1. first transition state of Sc-N bond breaking in the wet etching of ScN by aqueous HF$_{2}$⁻ (cluster model ScF$_{2}$(H$_{2}$O)-NHSc(OH)$_{2}$(H$_{2}$O)), 3 further explicit waters, etchant at 1 mol/L, a path on which the metal first binds the new group; at this point: Sc-F forms: ωB97M-V/SMD//B3LYP-D4 WBI of the Sc–N bond to the leaving group 0.45, net atomic charge of the scandium centre from intrinsic atomic orbitals 1.47 e, q$_{IAO}$(leaving N) -1.03 e, Sc-F Wiberg bond order (forming bond) 0.10